First-principles data

CCSD(T)//ωB97X-D3(BJ) run on the gas-phase dissociative ionization e⁻ + GeH → Ge + H⁺ + 2 e⁻ (remark: not checked against measurements; an atom's spin-orbit lowering may be too small) finished: thermochemical threshold Eth(0 K) = 16.40 eV
r2SCAN-D4//ωB97X-D3(BJ) run on GeF⁻ formation by electron attachment to gas-phase GeFBr with loss of a neutral bromine atom (remark: not checked against measurements) finished: thermochemical threshold Eth(0 K) = 2.59 eV
B2GP-PLYP-D3(BJ)//ωB97X-D3(BJ) run on gas-phase dissociative attachment (e + CF3CH2CF3 → CF3⁻ + CF3CH2), parent molecule: 1,1,1,3,3,3-hexafluoropropane (remark: not checked against measurements) finished: thermochemical threshold Eth(0 K) = 2.41 eV
r2SCAN-D4//ωB97X-D3(BJ) run on gas-phase dissociative electron attachment e⁻ + EtCHO → CH3CHCHO⁻ + H, parent molecule: propanal (remark: not checked against measurements) finished: thermochemical threshold Eth(0 K) = 2.10 eV